Computed values

| Crystal | Space group | System | Functional | Result |
|---|---|---|---|---|
| ScHBrCl | P63mc | at 300 K | r²SCAN+rVV10 | v_median of heat carriers along the axis of smallest κ 1.8 km s⁻¹; median lifetime of the phonons responsible for heat conduction along the hardest heat-flow direction 25 ps |
| LaYO2Se | P21/m, No. 11 | T = 600 K | DFT-r2SCAN | v_median of heat carriers along the axis of smallest κ 1.9 km s⁻¹; median lifetime of the phonons responsible for heat conduction along the hardest heat-flow direction 8.2 ps |
| Ca2GaSbSe5 | Cmc21, No. 36 | T = 300 K | r²SCAN+rVV10 | median group velocity of heat-carrying phonons along the direction of highest thermal conductivity 1.3 km s⁻¹; τ_median of heat carriers along the axis of largest κ 3.0 ps |
| 2H-MoSeS | P63mc | at 600 K | r²SCAN+rVV10 | v_median of heat carriers along the axis of smallest κ 1.5 km s⁻¹; median lifetime of the phonons responsible for heat conduction along the hardest heat-flow direction 46 ps |